Calculated properties

1. CsFeVSe3 (cesium iron vanadium selenide) in P21/m, #11: DFT-r2SCAN formation energy from the elements -0.96 eV/atom
2. CaPa2MoO8 (calcium protactinium molybdenum oxide) in Cmmm, #65: DFT-r2SCAN formation energy from the elements -3.26 eV/atom
3. GaNpSn2Br8 in P2/m: r2SCAN+rVV10 formation energy from the elements -1.08 eV/atom
4. LiCuIn2Te4 (lithium copper indium telluride) in I-4, #82: r2SCAN+rVV10 formation energy from the elements -0.53 eV/atom
5. PmPuO4 (promethium plutonium oxide) in R-3m, #166: DFT-r2SCAN formation energy from the elements -3.47 eV/atom
6. SrAgGa2Ge (strontium silver gallium germanide) in Imm2, #44: DFT-r2SCAN formation energy from the elements -0.42 eV/atom
7. BaCa2ZnO4 (barium calcium zinc oxide) in Cmcm, #63: DFT-r2SCAN formation energy from the elements -2.72 eV/atom
8. intermetallic Sc11Ru4 in Fm-3m, #225: DFT-r2SCAN formation energy from the elements -0.41 eV/atom